{"compound": "Sc2PbTiO6", "space_group": "R3", "method": "r2SCAN", "harmonic average of the effective mass of holes over crystal directions [mₑ]": 7.494}
{"compound": "CsRb₃AuICl₂", "space_group": "Pm, no. 6", "method": "PBEsol", "remark": "doubtful", "harmonic average of the effective mass of holes over crystal directions [mₑ]": 1.827}